We ran r²SCAN-D4/SMD//B3LYP-D4 with 12 explicit outer waters on the formation of [Mo(OH)2(H2O)4]⁺ by H⁺-coupled single-electron reduction of [Mo(OH)3(H2O)3]⁺ in water (remark: the method's mean absolute error on like measurements is 0.30 V) and found that its standard redox potential (vs. SHE) is -0.22 V.

When the etch step (*Si)3Si• + CH3F(g) → (*Si)3SiF + CH3(g) (the dangling bond taking F from CH3F) on Si(111), with one F on each top Si atom (1.15 nm² cell) is calculated with HSE06-D3(BJ)//r²SCAN+rVV10 with a CCSD(T) cluster correction (remark: not checked against measurements), the adsorption energy E_ads prior to reaction, with negative values for exothermic adsorption is -0.22 eV, the energy of the separated products relative to the separated reactants is -0.88 eV, the ΔE_rxn (separated reactants → adsorbed products, before desorption) is -0.97 eV and the ΔE_des of the gaseous product is 0.10 eV.

We ran r²SCAN ΔSCF on r²SCAN+rVV10 geometries on an N atom (bonded to 2 C and Hf) of intact adsorbed Hf(NMe2)4 on TiN(100) (clean surface) (coverage 0.86 per nm²) (remark: its lab check passed, but had no case like this; the hole is probably overscreened in this small cell; a charge-transfer final state, so the main line may lie higher) and found that its binding energy of the N 1s photoemission line (zero at the Fermi level, calibrated using one measured line) is 398.96 eV, its N 1s BE shift from the substrate signal is 1.74 eV and its N 1s final-state shift vs. the substrate line is 1.72 eV.

We ran r2SCAN on wurtzite AlN with Ca on 16.7% of the cation sites and Ti on 16.7% of the cation sites ((0001) film at +3% biaxial strain, one quasi-random Al32Ca8Ti8N48 cell, single domain) (remark: the same calculation in r2SCAN+rVV10 missed its lab check) and found that its piezoelectric strain coefficient d33,f of a clamped thin film, normal to the film plane is 11.19 pm/V.

When the reaction CFClBrI(g) + e⁻ → CClBrI⁺(g) + F⁻(g) + e⁻ is calculated with B2GP-PLYP-D3(BJ)//ωB97X-D3(BJ) (remark: not checked against measurements), the Eth (thermochemical, 0 K) is 8.59 eV.

When F interstitial in low-density amorphous InGaZnO4 (5.24 g/cm³) (mean over sites, Fermi level at the conduction band minimum, against ½F2) is calculated with r2SCAN (remark: a learned potential made the glass; not checked against measurements), the E^f (q = -1) is -3.29 eV.

When V_Al in Zr3Al (Pm-3m, cubic) is calculated with r2SCAN, the relaxation volume in a 216-site supercell is -1.9 Å3 and the distance from the vacancy to the nearest Zr atom is 3.14 Å.

We ran r²SCAN+rVV10 on the reaction [C4H9S]* + AlMe3 → Me* + [C4H9S]AlMe2 (AlMe3 = trimethylaluminium) at a full inhibitor layer of butanethiol (bound by BuSH → C4H9S* + ½ H2; 5.7 per nm²) on clean Ru(0001) surface (1.57 nm² cell) (remark: not checked against measurements; from a constrained structure, not a true saddle; the top may be a constrained point on the way into the layer) and found that its saddle-point energy relative to the isolated reactants is 1.43 eV.

When Ru_B in Al7BN8 (Cm, monoclinic) (an ordered alloy) is calculated with HSE06, the shortest Ru–N bond length, q = +2 is 1.86 Å, the distance of the Ru atom from the lattice site, charge +2 is 0.23 Å, the shortest Ru–N bond length, q = +1 is 1.94 Å, the distance of the Ru atom from the lattice site, charge +1 is 0.27 Å, the shortest Ru–N bond length, q = 0 is 2.03 Å and the distance of the Ru atom from the lattice site, charge 0 is 0.33 Å.

When a Hf atom (in C6H20HfN3O3Zr; bonded to 3 O, and to 2 O of the surface) of the adsorbed product of the step Hf-O-H* + Zr(NMe2)4 → Hf-O-Zr(NMe2)3* + HNMe2 (earlier: HfCl4 binds at O-H and loses Cl as HCl, then H2O replaces the grafted group's Cl with OH, releasing HCl (three times)) on (101) face of alpha-cristobalite SiO2 carrying 4.9 hydroxyls per square nanometre as single silanols (coverage 0.61 per nm²) is calculated with PBEsol ΔSCF on r²SCAN+rVV10 geometries (remark: its lab check passed, but had no case like this; its calibration, in a metal, may not carry over; the product may have lower forms; less sure, as electrons probably drifted into a level that the hole pulls down; less sure for a transition metal in a compound), the Hf 4f7/2 XPS peak position on a binding-energy scale zeroed at the adsorbate-free surface's vacuum level and calibrated with one measured line is 22.05 eV.

We ran rev-vdW-DF2 on the band of the torsion of OH bonded to Ga (one mode per cell) at the reacting site after the step H2O(g) → OH* + H* (at two bonded surface atoms (bare Ga and bare N)) on clean GaN(10-10) (1.3 nm² cell) (remark: not checked against measurements; the product may have lower forms) and found that its per-cell infrared absorption intensity for light polarized normal to the surface is 0.0 km/mol.

We ran r²SCAN-D4//ωB97X-D3(BJ) on the gas-phase dissociative electron attachment e⁻ + AlMe(tBu) → Al(tBu) + CH3⁻ (remark: not checked against measurements) and found that its Eth (thermochemical, 0 K) is 2.16 eV.

When the gas-phase dissociative electron attachment e⁻ + nPrOH → C2H5⁻ + CH2OH (parent molecule: 1-propanol) is calculated with ωB97M-V//ωB97X-D3(BJ) (remark: not checked against measurements), the Eth (thermochemical, 0 K) is 3.85 eV.

When a Pb-type Ge dangling bond (•Ge≡Ge3) near the interface between Ge(001) and nitrided GeO2 (0.9 Å into the Ge from interface 1) is calculated with r2SCAN (remark: one site in one model; shallow levels aren't counted), the Fermi-level-independent charge state within the band gap of Ge is -1 e.

When the aqueous cleavage of the Ge-S bond of Ge(OH)3-SGeH3 (a cluster model of sulfur-passivated germanium) by acid hydrolysis with H3O⁺ (3 further explicit waters, etchant at 1 mol/L, associative path) is calculated with PBE0-D3(BJ)/SMD//B3LYP-D4 (remark: this method missed its lab check; the change with temperature is unreliable; probably too high, as the hydronium must stay beside the bond), the log10 k (Eyring, per bond, k in s⁻¹, 80 °C, 1 M etchant) is -3.7 and the log10 k (Eyring, per bond, k in s⁻¹, 160 °C, 1 M etchant) is -2.7.

We ran HSE06 on interstitial B inside the layer in free-standing monolayer 2H-MoTe2 (remark: such values missed their lab check) and found that its (+1/0) defect level above the top of the valence band is 0.62 eV, its (+1/0) defect level below the bottom of the conduction band is 0.95 eV, its ε(+1/0) − E_vac is -4.60 eV, its (0/-1) defect level above the top of the valence band is 1.06 eV, its (0/-1) defect level below the bottom of the conduction band is 0.51 eV and its ε(0/-1) − E_vac is -4.16 eV.

We ran ωB97M-V//ωB97X-D3(BJ) on the metathesis reaction GeCl4 + AlH(CH3)2 → GeHCl3 + Al(CH3)2Cl in the gas phase (remark: not checked against measurements) and found that its enthalpy of reaction at 298 K is -113.5 kJ mol⁻¹, its Gibbs free energy of the products relative to the reactants at 100 °C and 1 bar is -118.6 kJ mol⁻¹, its Gibbs free energy of the products relative to the reactants at 200 °C and 1 bar is -119.9 kJ mol⁻¹, its Gibbs free energy of the products relative to the reactants at 300 °C and 1 bar is -121.2 kJ mol⁻¹ and its Gibbs free energy of the products relative to the reactants at 400 °C and 1 bar is -122.5 kJ mol⁻¹.

We ran scalar-relativistic r²SCAN on the Sb–Tl pair (neutral atoms, isolated) (lowest electronic state found) and found that its energy of the second-lowest electron configuration found relative to the lowest at r = 2 Å is 0.47 eV, its energy of the second-lowest electron configuration found relative to the lowest at r = 2.2 Å is 0.14 eV, its energy of the second-lowest electron configuration found relative to the lowest at r = 2.4 Å is 0.56 eV and its energy of the second-lowest electron configuration found relative to the lowest at r = 2.6 Å is 0.13 eV.

When the reaction AsH3(g) → AsH2* + H* (dissociative adsorption; AsH2 goes to the Si atom and H to the Ge atom) at the two atoms of one dimer (bare Si and bare Ge) on clean Si(001)-2x1 (2.36 nm² cell) is calculated with transition-state theory on rev-vdW-DF2//r²SCAN+rVV10 (remark: r2SCAN+rVV10 missed its lab check on barriers), the lg(k/s⁻¹), adsorbed state → TS, at 800 °C is 9.6 and the lg(k/s⁻¹), adsorbed state → TS, at 1000 °C is 10.1.

When a Zn atom (bonded to 4 O; 3.17 Å from the defect) at interstitial H (charge +1; as a hydroxyl; nearest metals Zn at 2.4 Å, Zn at 2.5 Å, Zn at 2.6 Å, Zn at 2.8 Å and Zn at 2.9 Å) in amorphous oxide with a metal composition of In:Ga:Zn = 1:3:6 is calculated with HSE06 on r²SCAN geometries (remark: such values missed their lab check; a learned potential made the glass; includes a lasting rearrangement of the glass), the ⁶⁷Zn quadrupolar coupling constant C_Q is 32.0 MHz.

When the gas-phase reaction CuCp(vtms) → CuCp + SiMe3(vinyl) (vtms: vinyltrimethylsilane) is calculated with a collision-limit estimate on ωB97M(2)//PBE0-D3(BJ) (remark: not checked against measurements), the log10 of the upper limit to the high-pressure-limit rate constant (s⁻¹) at 200 °C is -4.7, the log10 of the upper limit to the high-pressure-limit rate constant (s⁻¹) at 300 °C is -0.5 and the log10 of the upper limit to the high-pressure-limit rate constant (s⁻¹) at 400 °C is 2.4.

When gaseous GeH3(OH)⁺ (doublet, cation of: hydroxygermane) is calculated with ωB97X-D3(BJ), the Ge Hirshfeld charge is 0.63 e, the Hirshfeld charge of the least positive terminal H on the central Ge is 0.03 e, the Hirshfeld charge of the most positive terminal H attached to the central Ge is 0.09 e, the sum of Hirshfeld atomic charges over the OH ligand is 0.20 e, the net Hirshfeld spin population at the Ge site is 0.12 and the lowest net Hirshfeld spin on a single-atom hydrogen ligand of the germanium center is 0.01.

When Ru_Ge in germanium-I (with the pure elements as reservoirs) is calculated with r²SCAN with HSE06 band edges (remark: an unsure finite-size correction; not checked against measurements), the E_form (EF at midgap) is 1.18 eV and the most stable charge state with the Fermi level at midgap is 0.00 e.

We ran r²SCAN ΔSCF on N_C–N_i in 4H-silicon carbide (4H polytype, charge 0, on the C site with 4 Si at 1.88 to 1.90 Å, atom: Si with 1 N at 1.69 Å and 3 C at 1.85 to 1.88 Å, 1.7 Å from the defect) (remark: such values missed their lab check; the frozen core may make Si's shifts 10 to 20% too large) and found that its ΔEB(Si 2p) relative to the same site in the perfect lattice is -0.07 eV, its Si 2p binding energy minus its site-averaged value in the defect-free lattice is -0.06 eV, its initial-state term of ΔEB(Si 2p) (defective minus perfect crystal, same site) is -0.20 eV and its screening contribution to the Si 2p binding-energy shift with respect to the corresponding site in the pristine crystal is 0.13 eV.

When Al at the Σ7 (321)[-111] symmetric tilt grain boundary in bcc Mo (substituting for Mo, 5.38 solute atoms per nm²) is calculated with LAK + Landauer transport (remark: the same calculation in r2SCAN missed its lab check on pure metals' clean boundaries; the solute changed the boundary's structure; may not be converged), the ΔRA relative to the clean boundary is 0.569 fΩ m², the specific resistance is 1.37 fΩ m², the mean reflection coefficient for electrons is 61.1 % and the G/A (Landauer) is 0.4458 ×10¹⁵ S/m².

We ran r²SCAN+rVV10 on the reaction Ga(NMe2)3* → Ga vacancy + Ga(NMe2)3(g) at a top Ga atom (originally bonded to 3 F and 2 O) on fluorinated β-Ga2O3(010), with 11.6 F per nm² (1.37 nm² cell) (remark: not checked against measurements; a state may be metastable; the surface is metastable, as it has a lower form) and found that its desorption energy (E_des) of the etch product is 5.50 eV.

When a free-standing (101) slab of polar orthorhombic (Pca21) ZrO2 with 8 cation layers (polar axis c, at -1.5% biaxial strain, bare, faces named by its polarization as cut) is calculated with r²SCAN+rVV10 (remark: not checked against measurements; the film left that phase as it relaxed, and what it became depends on the search), the average metal–oxygen bond distance for O bonded to 2 cations at the positively poled surface is 2.05 Å, the average Bader charge of O_2c on the P+ surface is -1.27 e, the average metal–oxygen bond distance for O bonded to 3 cations at the positively poled surface is 2.12 Å and the average Bader charge of O_3c on the P+ surface is -1.31 e.

We ran rev-vdW-DF2 on CO on NiAl(110) with mixed Al/Ni termination (0.94 nm² cell) and found that its work function at a coverage of 8.5 per nm² is 5.56 eV, its layer-averaged Bader charge of the adsorbates at a surface density of 8.5 nm⁻² is -0.25 e, its work function at a coverage of 9.6 per nm² is 5.57 eV, its layer-averaged Bader charge of the adsorbates at a surface density of 9.6 nm⁻² is -0.28 e, its work function at a coverage of 10.7 per nm² is 5.58 eV and its layer-averaged Bader charge of the adsorbates at a surface density of 10.7 nm⁻² is -0.30 e.

We ran ωB97M-V/SMD//B3LYP-D4 on Si-N bond scission by aqueous H2SO4 in SiF3-N(SiH3)2 (a model cluster for Si3N4) (3 further explicit waters, etchant at 1 mol/L, its parts already together, associative path) (remark: this method missed its lab check; no saddle was found, so a constrained structure stands in for it) and found that its relative Gibbs energy of TS1 (Si-O formation, 25 °C, separated reactants taken as zero) is 48.8 kJ mol⁻¹.

When an O atom (neighbours Ga at 1.91 Å (which has 4 O), Ga at 1.95 Å (4 O), Zn at 2.01 Å (4 O), In at 2.29 Å (5 O); 2.62 Å from the defect) at an O vacancy (charge 0; the missing O was bonded to 2 In, 1 Ga and 1 Zn; nearest metals In at 1.4 Å, Ga at 1.6 Å, In at 2.5 Å, Zn at 2.6 Å and Ga at 3.7 Å) in amorphous In-Ga-Zn oxide (In:Ga:Zn = 1:3:2) (1 eV broadening, energy scale calibrated to ZnO's measured peak) is calculated with r²SCAN with half a core hole (remark: not checked against measurements; a learned potential made the glass), the O K-edge XANES peak height (absolute cross section, peak 1 of 2) is 0.88 Mb and the O K-edge XAS peak cross-section (peak 2 of 2) is 1.53 Mb.

When V_O–H_i in hafnium oxide (Pca21, orthorhombic) (charge +1, at a 3-fold site of O, C1 symmetry, local vibrational mode: the highest of 3) is calculated with PBEsol at r²SCAN's lattice (remark: the H fills the vacancy), the vibrational frequency in the harmonic approximation is 1273 1/cm.

When N_P–V_P in zinc-blende indium phosphide (charge +3, Cs symmetry) is calculated with RPBE at r²SCAN's lattice, the length of the shortest N–In bond at the defect center in a supercell of 64 lattice sites with single-k-point sampling is 2.169 Å.